DFT results

PBE gives SrCO3 [Ama2] a computed energy band gap of 4.48 eV.
r²SCAN gives La2SiAs3 [Ibam] a computed energy band gap of 0.00 eV.
r²SCAN predicts that monoclinic TiHfLa2O6 [P21/c, No. 14] has a computed energy band gap of 0.29 eV.
r²SCAN predicts that orthorhombic CrB3C [Pmn21, No. 31] has a computed energy band gap of 0.00 eV.
HSE06 gives Pb2CdF6 [P-62m] a computed energy band gap of 4.09 eV.
HSE06 predicts that Al(SO4)F [Pnna] has a computed energy band gap of 8.54 eV.
HSE06 gives rhombohedral TaNaN2 [R-3m, No. 166] a computed energy band gap of 2.25 eV.
HSE06 gives rhombohedral AgK2TeI [R-3m, No. 166] a computed energy band gap of 1.66 eV.